First-principles data

AgHgZnInSeS3 in P1, No. 1 by r2SCAN meta-GGA => total magnetic moment per atom 0.00 μB/atom
RbTiO(NO3)3 in P2_1, No. 4 by r2SCAN+rVV10 => G 9 GPa, Young's modulus 23 GPa
sodium bismuth sulfide (NaBiS2) in C2/c, No. 15 by r2SCAN meta-GGA => total magnetic moment per atom 0.00 μB/atom
PdPtS2 in P4_2/m, No. 84, temperature: 300 by r2SCAN meta-GGA => lattice thermal conductivity κ_L in the c direction at 300 K from the phonon BTE with the r2SCAN functional 23.12 W/m-K
Mg4VO5 in I4/mmm, No. 139, temperature: 300 by Boltzmann equation in the hybrid HSE06 => HSE06 mean relative line width of the phonon modes at 300 K from the Peierls-Boltzmann equation 0.82 %, wave-like tunneling fraction of κ_L at 300 K from the Boltzmann transport equation with HSE06 1.68 %
Tl2Ti2O7 in P2_12_12_1, No. 19 by r2SCAN meta-GGA => maximum zone-center phonon frequency without the nonanalytic correction 801 cm^-1
ordered SnSb0.2As0.8 in R-3m, No. 166 by r2SCAN meta-GGA => G 35 GPa, Young's modulus 90 GPa
Tl2Pb2O3 in P21/c by r2SCAN meta-GGA => compression modulus 24 GPa
GeN2S2O8F6 in P2_1/c, No. 14 by HSE06 hybrid DFT => calculated smallest direct gap 3.56 eV
MgAl2Se4 in R-3m, bands: hse06, direction: fastest, kelvin: 300, field: 100, length: 50 by ensemble Monte Carlo (on r2SCAN's valleys corrected by HSE06) => electron mobility parallel to the electric field (Monte Carlo) 560 cm²/Vs
Mn3Ni2Zn(101) surface in C2/m, No. 12 by r2SCAN meta-GGA => electron work function 4.44 eV
Ti3Sb4O12 in I-43d, No. 220 by r2SCAN meta-GGA => G 24 GPa, Young's modulus 56 GPa
iodine trichloride (ICl3) in P2_12_12_1, No. 19 by HSE06+D3 => enthalpy of formation -0.28 eV atom⁻¹; vs lab value: ICl3 (P-1): formation enthalpy = -89.5 kJ/mol (298 K)
olivine-type Mn2SiS4 in Pnma, No. 62 by r2SCAN meta-GGA => total magnetic moment per atom 0.00 μB/atom
MgSi10C10 in P3m1, No. 156, temperature: 300 by Boltzmann equation in PET-MAD, on a structure that the potential relaxed and DFT didn't => Tr(κ_L)/3 at 300 K (BTE, ML interatomic potential) 108.64 W/m-K, average lattice thermal conductivity without isotope scattering at 300 K from the Boltzmann transport equation with a machine-learned interatomic potential 124.54 W/m-K, mean frequency-normalised phonon linewidth at 300 K from MLIP-based Boltzmann transport 0.24 %, fractional contribution of the wave-like channel to κ_ph at T = 300 K from the BTE using a machine-learning potential (MLP) 0.42 %, Γ_4ph/Γ_total of heat-carrying modes (300 K, BTE, ML potential) 4.3 %, phonon mean free path at 50% cumulative lattice thermal conductivity at 300 K (BTE, machine-learning potential) 104.7 nm
FeCo2Be3Si2 in P4/mmm, No. 123 by r2SCAN meta-GGA => enthalpy of formation -0.23 eV atom⁻¹